Q: What does DFT-PBEsol give for CaTi2Ir2 (space group I4/mmm)?
A: The N(E) within ~0.2 eV of EF is 0.809 states/eV per atom, the Hill shear modulus is 35.86 GPa, the VRH Young's modulus is 99.01 GPa, the C11 is 162.4 GPa, the C12 is 128.5 GPa and the C13 is 112.1 GPa.

Q: What does DFT (r2SCAN) give for barium hafnium arsenide (BaHfAs2) (space group R-3m, no. 166)?
A: The N(E) within ~0.2 eV of EF is 0.127 states/eV per atom.